Computed values

Ti₂STe₃ (Pm, no. 6) / rVV10 / lowest optical phonon at the zone centre (negative if imaginary) 83.83 cm⁻¹
ScBi2SbTe6 (Pm) / PET-OMAD-S+D3(BJ) (machine-learned potential) / lowest optical phonon at the zone centre (negative if imaginary) 45.63 cm⁻¹
Ru₂CoAl₃ (P4/nmm, no. 129) / SevenNet-0 (machine-learned potential) / lowest optical phonon at the zone centre (negative if imaginary) 53.27 cm⁻¹
TaIrGe (F4̄3m, no. 216) / DFT (PBEsol) / lowest optical phonon at the zone centre (negative if imaginary) 180.8 cm⁻¹
W₅Mo₃ (R32, no. 155) / EAM (force field) / lowest optical phonon at the zone centre (negative if imaginary) 108.3 cm⁻¹
Ni₃Cu₂Al₃ (P1̄, no. 2) / PET-OMat-S (machine-learned potential) / lowest optical phonon at the zone centre (negative if imaginary) 92.75 cm⁻¹
LiMgCl₂Br (P2₁/m, no. 11) / rVV10 / lowest optical phonon at the zone centre (negative if imaginary) 51.09 cm⁻¹
TaMo₃C₂N₂ (P6̄m2, no. 187) / PET-OMAD-S (machine-learned potential) / lowest optical phonon at the zone centre (negative if imaginary) 110.3 cm⁻¹
Co3Pt4Cu (P4/mmm) / DFT (PBEsol) / lowest optical phonon at the zone centre (negative if imaginary) 55.91 cm⁻¹
Ni₂MoGe₃ (Pmc2₁, no. 26) / DFT (PBEsol) / lowest optical phonon at the zone centre (negative if imaginary) 97.00 cm⁻¹
SbGaTe3 (P21/m) / rVV10 / lowest optical phonon at the zone centre (negative if imaginary) 20.02 cm⁻¹
Co₄Pt₅Ni (P4/mmm, no. 123) / DFT (PBEsol) / lowest optical phonon at the zone centre (negative if imaginary) 49.80 cm⁻¹